DFT results

- Co<sub>3</sub>NbB<sub>2</sub> (P6/mmm, #191): r2SCAN meta-GGA magnetic moment per atom 0.00 μB per atom
- CaMgTe<sub>2</sub>O<sub>6</sub> (R3, #146): DFT (PBE) magnetic moment per atom 0.00 μB per atom
- BiLaOSe<sub>2</sub> (P-3m1, #164): r²SCAN+rVV10 magnetic moment per atom 0.00 μB per atom
- NaB<sub>3</sub>CN<sub>2</sub> (Amm2, #38): r2SCAN meta-GGA magnetic moment per atom 0.00 μB per atom
- ThCuCsSe<sub>3</sub> (P2<sub>1</sub>/m, #11): r2SCAN meta-GGA magnetic moment per atom 0.00 μB per atom
- VBrF (I4<sub>1</sub>md, #109): r²SCAN+U magnetic moment per atom 0.00 μB per atom
- SnNi<sub>3</sub>Li<sub>3</sub>Ge (R3m, #160): r2SCAN meta-GGA magnetic moment per atom 0.00 μB per atom
- Rb2KAu3P2 (R-3m, no. 166): r²SCAN+rVV10 magnetic moment per atom 0.00 μB per atom
- Hf4ReOs4Sn (R-3m): r2SCAN meta-GGA magnetic moment per atom 0.00 μB per atom
- CuBr-IV: rev-vdW-DF2 magnetic moment per atom 0.00 μB per atom
- Sc4PtGa12 (Im-3m): r2SCAN meta-GGA magnetic moment per atom 0.00 μB per atom
- NiMnTe<sub>2</sub>O<sub>6</sub> (P2<sub>1</sub>/c, #14): r²SCAN+U magnetic moment per atom 0.00 μB per atom